[DFT-r2SCAN] BMg₂O₅Sc in Pbam, No. 55: bulk elastic modulus = 158 GPa
[DFT-r2SCAN] La-Au-Ga compound La₂Au₆Ga in P3̄m1, No. 164: bulk elastic modulus = 98 GPa
[DFT-r2SCAN] Sr-Ga-Sn compound SrGa₃Sn in Imm2, No. 44: bulk elastic modulus = 52 GPa
[r²SCAN+rVV10] Ba₃P₂Se₈ in P2₁/c, No. 14: bulk elastic modulus = 33 GPa
[DFT-r2SCAN] ZnIrF₆ (zinc iridium fluoride) in R3̄, No. 148: bulk elastic modulus = 39 GPa
[DFT-r2SCAN] CsO₆PtTe in P312, No. 149: bulk elastic modulus = 56 GPa
[DFT-r2SCAN] Ti₆Mn₅Si (titanium manganese silicide) in Pmmn, No. 59: bulk elastic modulus = 123 GPa
[DFT-r2SCAN] La-Mg-Pt-Au compound La₃Mg₃Pt₂Au in P6̄2m, No. 189: bulk elastic modulus = 72 GPa
[DFT-r2SCAN] Ti-Mo-Bi compound Ti₅MoBi₂ in I4/mmm, No. 139: bulk elastic modulus = 125 GPa
[DFT-r2SCAN] La2NiRh4As3 in P-4m2: bulk elastic modulus = 146 GPa
[DFT-r2SCAN] Sc2GeO5 in C2/c: bulk elastic modulus = 154 GPa
[r²SCAN+rVV10] Br₂CaClRb in P4/mbm, No. 127: bulk elastic modulus = 25 GPa
[DFT-r2SCAN] Cr-Fe-Ir compound Cr₃FeIr₁₂ in P4/mmm, No. 123: bulk elastic modulus = 309 GPa
[r²SCAN+rVV10] Ba₂ZnZrSe₅ (barium zinc zirconium selenide) in Cmc2₁, No. 36: bulk elastic modulus = 45 GPa
[r²SCAN+U] FMnO in C2/m, No. 12: bulk elastic modulus = 126 GPa
[DFT-r2SCAN] Hf-Au-Ga compound Hf₂AuGa₂ in P4/mbm, No. 127: bulk elastic modulus = 144 GPa